DFT results

crystal & symmetry & measured & functional & remark & enthalpy of formation [eV per atom] \\
\hline
Fe₂SbAsS₂ & P2₁ & - & PBEsol & - & -0.53 \\
SnGeSi6C8 & Cm & - & LAK & doubtful: it includes the strain energy of another functional's geometry & 0.01 \\
rock-salt CaSe & Fm-3m & formation enthalpy -383.1 kJ/mol, or -1.985 eV/atom (powder, 298.15 K, aqueous solution calorimetry) & PBEsol & - & -2.05 \\
ordered W₀.₂₅Mo₀.₇₅Se₀.₂₅S₁.₂₅Te₀.₅ & Pm & - & optB88-vdW & - & -0.77 \\
B1 ScN & - & formation enthalpy -75 kcal/mol (298 K) & LDA & doubtful: it includes the strain energy of another functional's geometry & -2.32 \\
NiCuSe₂S₂ & P2/m & - & PBE & doubtful: it includes the strain energy of another functional's geometry & -0.13 \\
ordered PdPtCd₄Mg₁.₅Zn₀.₅ & Fmm2 & - & r2SCAN & doubtful: it includes the strain energy of another functional's geometry & -0.26 \\
sinoite (Si₂N₂O) & - & formation enthalpy -887.5 kJ/mol (sinoite, 298.15 K) & PBE & doubtful: it includes the strain energy of another functional's geometry & -1.64 \\